Computed values

| Formula | Space group | Case | Method | Remark | Result |
|---|---|---|---|---|---|
| aqueous conversion of [ReO3(C4H5O6)(H2O)] (octahedral, singlet, ligand bound by 1 alcohol O and 1 carboxyl O, protonated at alcohol O and carboxyl O ×2) to [ReO3(C4H5O6)] (octahedral, singlet, ligand bound by 1 alcohol O, 1 alcohol OH and 1 carboxyl O, protonated at carboxyl O ×2 and coordinated alcohol O) | - | balanced by liquid water; ligand, in any protonation state: L-tartrate | ωB97M-V/SMD//B3LYP-D4 with 12 explicit outer waters and a learned potential's vibrations | not checked against measurements; unsure by about 10 kJ/mol | ΔG°(25 °C) 11.0 kJ/mol |
| Nb4N3 | I4/mmm | neutral Nb vacancy, the lowest of the inequivalent Nb sites, removed Nb referred to the pure element | PBEsol on rescaled r²SCAN geometries | not checked against measurements | formation enthalpy 2.04 eV |
| HfO$_{2}$ on Si(001) with an interfacial SiO$_{2}$ layer | - | Si atom (bonded to 3 O at 1.66 to 1.84 Å and 1 Hf at 2.80 Å; 1.3 Å from the defect's centre; 0.7 Å into the amorphous SiO2 from the SiO2/HfO2 interface nearest the channel's upper face) at an O vacancy (charge 0; 0.1 Å into the amorphous HfO2 from the SiO2/HfO2 interface nearest the channel's upper face) in a stack | PBEsol ΔSCF on HSE06 geometries | atoms' shifts narrowly missed their lab check; one small model of the interface; includes a wider rearrangement of the stack; atoms move off their sites; a final state kept from drawing electrons into an empty level; the frozen core made Si's shifts 12% too large in test molecules | ΔE$_{B}$(Si 2p) relative to the same atom in the defect-free system -0.80 eV; initial-state contribution to the Si 2p core-level shift relative to the same atom without the defect -0.31 eV; final-state (screening) contribution to the Si 2p binding energy shift relative to the same atom in the defect-free structure -0.49 eV |
| zinc-blende SiGe | - | vanadium interstitial, ordered alloy, q = +2, S = 3/2, near-T$_{d}$ | HSE06 | - | total spin population on the Ge atoms 0.45 electrons; total spin population on the Si atoms 0.06 electrons; total spin population on the V atoms 2.49 electrons |
| MoP | P$\bar{6}$m2 | Re$_{\mathrm{i}}$ | optB86b-vdW on r²SCAN geometries | not checked against measurements | dissolution energy of Re, referenced to bulk Re 7.39 eV |
| OsSi | Pm-3m | free-standing 0.94 nm diameter [100] nanowire, 16 atoms per repeat, as Os8Si8 | PBEsol on rescaled r²SCAN geometries | functionals differ widely on its moments; its moments gain little, and may vanish with more k-points | maximum atomic magnetic moment 0.00 μB |
| Pd(111) surface, no adsorbates or surface termination groups | - | reaction WF6 → WF5* + F* (dissociative adsorption), in-plane supercell area 1.05 nm² | rev-vdW-DF2//r²SCAN+rVV10 | r2SCAN+rVV10 missed its lab check on barriers; its electronic state is in doubt | activation energy from the adsorbed state 1.35 eV; TS energy vs. separated reactants 1.05 eV; reverse barrier 0.32 eV; overall activation energy, largest rise from any state to a later one 1.35 eV |
| isolated Al$_{2}$O$_{3}$(001) slab of 6 cation layers built from the θ phase (C2/m) | - | Miller indices referred to a 11.8 × 2.9 × 5.6 Å cell, clean surface | r²SCAN+rVV10 | the same calculation in HSE06 missed its lab check; the k-mesh can miss a band edge | ionization energy (IE) from the bulk VBM to the mean vacuum level of the two faces 10.13 eV |
| CH$_{3}$CH$_{2}$CH$_{2}$* → CH$_{3}$CHCH$_{2}$* + H* on the Sc/Si-terminated ScSi(010) surface (lattice constants c < a < b) | - | - | rev-vdW-DF2 | this method missed its lab check | activation energy (E$_{a}$) relative to the adsorbed reactant state 0.79 eV |
| 2×1-reconstructed (100) face of germanium with one chlorine atom chemisorbed on every dimer atom | - | band of the Ge-Cl stretch of Cl bonded to Ge (8 modes per cell), 1.3 nm² per periodic cell | r²SCAN+rVV10 | - | mean harmonic wavenumber weighted by IR intensity 417 1/cm |
| gas-phase ligand exchange Cu(acac)2 + Si2H6 → CuH(acac) + CH3C(O)CHC(CH3)OSiH2SiH3 | - | acac: acetylacetonate | transition-state theory with Eckart tunneling on ωB97M-V//ωB97X-D3(BJ) | not checked against measurements; a lower saddle may exist | decadic logarithm of the reaction rate constant in cm³ per molecule per second at 100 °C in the high-pressure limit -26.5; decadic logarithm of the reaction rate constant in cm³ per molecule per second at 200 °C in the high-pressure limit -24.1; decadic logarithm of the reaction rate constant in cm³ per molecule per second at 300 °C in the high-pressure limit -22.5; decadic logarithm of the reaction rate constant in cm³ per molecule per second at 400 °C in the high-pressure limit -21.3 |
| amorphous In2O3 | - | In atom (bonded to 6 O; 3.20 Å from the defect) at interstitial H (charge +1; as a hydroxyl; nearest metals In at 2.6 Å, In at 2.6 Å, In at 2.6 Å, In at 2.7 Å and In at 2.8 Å) | LAK on r²SCAN geometries | such values missed their lab check, which had only other elements; a learned potential made the glass | C_Q (e²qQ/h) of ¹¹⁵In 192 MHz |